Calculated properties

| Formula | Symmetry | Functional | Remark | Formation energy [eV atom⁻¹] |
|---|---|---|---|---|
| Lu2GaBiO6 | P-6m2 | LDA | - | -2.75 |
| InBNAs | R3m | r2SCAN | doubtful: it includes the strain energy of another functional's geometry | -0.20 |
| InLiMoO4 | Cm | PBE | - | -1.81 |
| AgCoPdSn | Pm | PBEsol | - | -0.05 |